DFT results

Q: What does DFT (PBEsol) give for the Σ53 (6-41)[11-2] symmetric tilt grain boundary in fcc Ir (remark: the same calculation in r2SCAN missed its lab check)?
A: The GB energy is 1.974 J m-2.

Task: estimate the HSE06 hybrid DFT result for the Σ3 (111)[1-10] symmetric tilt grain boundary in diamond-cubic C (remark: not checked against measurements).
Answer: GB energy 0.121 J m-2

Task: estimate the r2SCAN meta-GGA result for the Σ13 [-111](431) symmetrical tilt grain boundary in fcc aluminum (remark: this method missed its lab check).
Answer: GB energy 0.638 J m-2 and areal excess volume 0.44 Å

Q: What does DFT (PBEsol) give for the bcc Mo grain boundary (Σ13, symmetric tilt, plane (510), rotation axis [001]) (remark: the same calculation in r2SCAN missed its lab check)?
A: The GB energy is 1.903 J m-2.

Q: What does DFT (PBEsol) give for the asymmetric 22.6° grain boundary (13 -11 3)/(7 13 -9) (Σ13) in fcc Cu (remark: not checked against measurements)?
A: The GB energy is 0.82 J m-2.

Q: What does r2SCAN meta-GGA give for the asymmetric 40.5° grain boundary (5 -14 3)/(-5 -13 6) (Σ23) in fcc Rh (remark: not checked against measurements)?
A: The GB energy is 1.68 J m-2.

Task: estimate the HSE06 hybrid DFT result for the Σ3 (77-5)_1/(-1 -1 11)_2 ATGB (rotation axis [1-10]) in diamond-cubic Si (remark: not checked against measurements; a lower structure may exist; may depend on the cell's size).
Answer: GB energy 0.902 J m-2

Q: What does RPBE give for the Σ77 (8-23)[11-2] symmetric tilt grain boundary in CsCl-type RhAl (remark: not checked against measurements)?
A: The GB energy is 1.430 J m-2.